Computed values

PBEsol gives AlB2N3 (I-4m2, no. 119) ((001) in-plane biaxial strain of +1.6%) a reciprocal of the direction-averaged inverse hole effective mass of 0.809 mₑ, a Hill shear modulus of 217.0 GPa, an isotropic Young's modulus in the Voigt–Reuss–Hill (VRH) scheme of 516.5 GPa, a C11 of 608.6 GPa and a C12 of 37.05 GPa.